First-principles data

double perovskite NbInBa₂O₆ was studied in PBEsol, where its formation energy per atom equals -2.8 eV/atom. Within rVV10, cubic C₄H₁₂Br₄FeAs in #216 is found to have a formation energy per atom of -0.4 eV/atom. orthorhombic Sn₂Mn₅Si in #65 was studied in PET-OMat-S (machine-learned potential), where its formation energy per atom equals 0.1 eV/atom. Within LAK, MgGeP2 in I-42d is found to have a formation energy per atom of -0.4 eV/atom. Cd4GeTe5 in R-3m was studied in SevenNet-l3i5 (machine-learned potential), where its formation energy per atom equals -0.2 eV/atom. Within PET-MAD-S 1.6 (machine-learned potential), tetragonal AlTlPo₂ in #140 is found to have a formation energy per atom of -0.4 eV/atom. triclinic ordered SnS₀.₅Se₀.₅Te in #1 was studied in PBEsol, where its formation energy per atom equals -0.2 eV/atom. Within PBEsol, hexagonal Al₃Rh₆Y₂B in #187 is found to have a formation energy per atom of -0.8 eV/atom. Within GAM, TiCuSiP in P4/nmm is found to have a formation energy per atom of -0.6 eV/atom. TaWNbC3 in P3m1 was studied in mBEEF, where its formation energy per atom equals -0.3 eV/atom. Within SevenNet-0 (machine-learned potential), tetragonal Ru₃AgNi₂Pt₂ in #107 is found to have a formation energy per atom of 0.3 eV/atom. Within r2SCAN, SnCd5S2Se4 in C2/m is found to have a formation energy per atom of -0.6 eV/atom. In6AlGaP8 in Amm2 was studied in r2SCAN, where its formation energy per atom equals -0.4 eV/atom. Within PBEsol, tetragonal Al₂NiRh₄Cr in #123 is found to have a formation energy per atom of -0.5 eV/atom. triclinic SrC₂ in #2 (input structure: variant 1 in space group P1̄) was studied in PBEsol, where its formation energy per atom equals 0.1 eV/atom. Measurements on SrC2 (tetragonal, I4/mmm) find a formation enthalpy of -84.5 kJ/mol (298 K). RbTlHg2Sb2 in P-3m1 was studied in PBEsol+D3(BJ) (remark: doubtful: it includes the strain energy of another functional's geometry), where its formation energy per atom equals -0.1 eV/atom. orthorhombic Mn₂LaSiN in #63 was studied in MACE-MPA-0 (machine-learned potential), where its formation energy per atom equals -0.8 eV/atom. Within vdW-DF3-opt1, Hf3Sb4 in I4/mmm (remark: doubtful: it includes the strain energy of another functional's geometry) is found to have a formation energy per atom of -0.4 eV/atom. Within HSE06, tetragonal GaCd₂AgS₄ in #121 is found to have a formation energy per atom of -0.7 eV/atom. monoclinic PtHfTe₄ in #10 was studied in LDA, where its formation energy per atom equals -0.4 eV/atom. orthorhombic ordered Ti₂IrSi₁.₅Ge₀.₅ in #38 was studied in LAK (remark: doubtful: it includes the strain energy of another functional's geometry), where its formation energy per atom equals -0.9 eV/atom. Within r2SCAN, tetragonal PbCu₈Ca₄GeAs₆ in #121 is found to have a formation energy per atom of -0.5 eV/atom. Within HSE06, orthorhombic PdGeS in #29 is found to have a formation energy per atom of -0.5 eV/atom. tetragonal Ru₄WTi₅ in #123 was studied in WC (remark: doubtful: it includes the strain energy of another functional's geometry), where its formation energy per atom equals -0.6 eV/atom.